Simulation summary

wurtzite-stannite Cu2HgSiS4 (010) surface, terminated by 2 S, with 2 Cu beneath, from the bulk band edges | HSE | ionization energy: 5.85 eV
Na2AuBi (110) surface [Cmcm], terminated by a half-occupied layer of Na, with Bi beneath | r²SCAN+rVV10 | tensile surface stress averaged over directions: 0.0 N/m
Ti5Si2C3 [R-3m] | r²SCAN | nearest neighbours (Ti–C): 2.09 Å | nearest neighbours (Ti–Si): 2.69 Å
CuZn2AlS4 [I-42m], vacancy on the Zn sublattice (VZn) | r²SCAN with HSE06 band edges (remark: further charges may be stable) | transition level above valence band (-1/-2): 1.35 eV | transition level below conduction band (-1/-2): 1.73 eV